Calculations on the 99Ru Mössbauer spectrum of Zr2NiRuBi2 [#122] with r2SCAN yield a δ(Ru) relative to metallic Ru of -0.37 mm/s, a ruthenium nuclear quadrupole coupling e²Qq of 0.04 mm/s, a zz component of the Ru electric-field-gradient tensor in its principal axis system of 0.57 ×10²¹ V/m² and a quadrupole asymmetry parameter for ruthenium of 0.00.